Calculated properties

Rh (Fm-3m), free-standing (111) nanofilm (thickness 0.66 nm), thickness: 3 atomic layers, adsorbate: O (ordered, top side only), coverage: 8 atoms/nm² by r2SCAN (remark: magnetic here, unlike the bulk, perhaps spuriously) -> relaxed interlayer spacing (layers 1 and 2 from the top) 2.249 Å, relaxed interlayer spacing (layers 2 and 3 from the top) 2.166 Å
TiSi2 (Fddd), free-standing (001) nanofilm (thickness 0.64 nm), cell axes a, b, c in order of increasing length, atomic layers: 3, adsorbate: ordered atomic N on the top side, areal density: 5.1 atoms/nm² by r2SCAN -> relaxed interlayer spacing (layers 1 and 2 from the top) 2.199 Å, relaxed interlayer spacing (layers 2 and 3 from the top) 2.112 Å
Al3Sc (Pm-3m), free-standing (100) nanofilm (thickness 1.02 nm), 5-atomic-layer slab, Al termination on both surfaces, ordered O overlayer adsorbed on the upper one at a coverage of 6 atoms/nm² by r2SCAN -> relaxed interlayer spacing (layers 1 and 2 from the top) 2.098 Å, relaxed interlayer spacing (layers 2 and 3 from the top) 2.042 Å, relaxed interlayer spacing (layers 3 and 4 from the top) 2.062 Å
Ta (Im-3m), free-standing (110) nanofilm (thickness 0.7 nm), thickness: 3 atomic layers, adsorbate: Cl (ordered, top side only), coverage: 6.5 atoms/nm² by r2SCAN -> relaxed interlayer spacing (layers 1 and 2 from the top) 2.286 Å, relaxed interlayer spacing (layers 2 and 3 from the top) 2.246 Å
CoSi (P213), free-standing (100) nanofilm (thickness 0.66 nm), 12 atomic layers thick, Co/Si termination on both sides, each cut 0.87 Å above the adjacent Co/Si layer, ordered H adsorption on the top side at a coverage of 5.2 atoms/nm² by r2SCAN (remark: magnetic here, unlike the bulk, perhaps spuriously) -> relaxed interlayer spacing (layers 1 and 2 from the top) 0.058 Å, relaxed interlayer spacing (layers 2 and 3 from the top) 0.679 Å, relaxed interlayer spacing (layers 3 and 4 from the top) 0.210 Å
ZrN (Fm-3m), free-standing (100) nanofilm (thickness 0.69 nm), 3-atomic-layer-thick film by r2SCAN -> relaxed interlayer spacing (layers 1 and 2 from the top) 2.267 Å, relaxed interlayer spacing (layers 2 and 3 from the top) 2.267 Å
RuSi (Pm-3m), free-standing (111) nanofilm (thickness 0.76 nm), 9 atomic layers, symmetric Si termination by r2SCAN -> relaxed interlayer spacing (layers 1 and 2 from the top) 0.829 Å, relaxed interlayer spacing (layers 2 and 3 from the top) 0.593 Å, relaxed interlayer spacing (layers 3 and 4 from the top) 1.031 Å
NiSi (Pnma), free-standing (100) nanofilm (thickness 0.77 nm), 12-atomic-layer slab, Si-terminated on both sides, unrelaxed spacing of 0.87 Å to the subsurface Ni layer, ordered Cl adlayer of 5.4 atoms/nm² on the top surface by r2SCAN -> relaxed interlayer spacing (layers 1 and 2 from the top) 0.738 Å, relaxed interlayer spacing (layers 2 and 3 from the top) 0.139 Å, relaxed interlayer spacing (layers 3 and 4 from the top) 0.795 Å